{"compound": "orthorhombic Cs5GeSb2As", "space_group": "Pnma", "system": "temperature: 300", "method": "r2SCAN", "lattice thermal conductivity in its best direction at 300 K by the Boltzmann equation in r2SCAN [W/(m K)]": 0.26, "mean lattice thermal conductivity with one isotope of each element at 300 K by the Boltzmann equation in r2SCAN [W/(m K)]": 0.19, "share of the heat-carrying phonons' scattering that is by four-phonon collisions at 300 K by the Boltzmann equation in r2SCAN [%]": 17.1, "free path beyond which half of the heat is carried at 300 K by the Boltzmann equation in r2SCAN [nm]": 3.0, "lattice thermal conductivity along a at 300 K by the Boltzmann equation in r2SCAN [W/(m K)]": 0.17, "lattice thermal conductivity along b at 300 K by the Boltzmann equation in r2SCAN [W/(m K)]": 0.26}